DFT results

Crystal; Space group; Theory; Result
hexagonal ScPtP(0001) surface; #187; DFT-r2SCAN; surface energy γ 1.46 J/m^2
chalcopyrite ZnSiAs2; I-42d; the study of doping limits (r2SCAN, against HSE06's band edges); "n-type doping limit (E_CBM − EF) 0.442 eV; p-type Fermi-level pinning energy above the valence-band maximum -0.37 eV"